First-principles data

formula & space group & case & method & result & lab value \\
\hline
Tl3HSe2O8 & C2/m & - & HSE06 & calculated least direct gap 4.98 eV & - \\
InMo4S8 & F-43m & - & HSE06 & calculated least direct gap 1.11 eV & - \\
Mn(CO3)(O2) & P1 & - & HSE06 & calculated least direct gap 2.33 eV & - \\
Cs2Au2PaTe4 & C2/m & - & HSE06 & calculated least direct gap 1.53 eV & - \\
CoW2Cl10 & Cc & - & HSE06 & calculated least direct gap 0.46 eV & - \\
chalcopyrite copper gallium sulfide & - & based on the r2SCAN crystal structure & G₀W₀@HSE06 & calculated least direct gap 2.51 eV & band gap 2.49 eV \\
KBaMnH6 & F-43m & - & r2SCAN & calculated least direct gap 0.91 eV & - \\
LaMg2H7 & P41212 & - & GW (G₀W₀@r2SCAN) & calculated least direct gap 4.45 eV; calculated band gap with spin-orbit coupling 4.12 eV; calculated least direct gap with spin-orbit coupling 4.44 eV & - \\
Cu2ScGaO4 & P-3m1 & - & GW (G₀W₀@r2SCAN) & calculated least direct gap 3.50 eV; calculated band gap with spin-orbit coupling 2.54 eV; calculated least direct gap with spin-orbit coupling 3.45 eV & - \\
Ba3V2O8 & R-3m & on the r2SCAN structure & G₀W₀@r2SCAN & calculated least direct gap 6.13 eV & optical gap 4.0 eV (rhombohedral, fundamental absorption boundary, optical absorption) \\
delafossite cuprous ferrite & - & - & HSEsol & calculated least direct gap 1.79 eV & - \\
TiVO3 & R-3 & - & GW (G₀W₀@r2SCAN) & calculated least direct gap 0.99 eV; calculated band gap with spin-orbit coupling 0.78 eV & - \\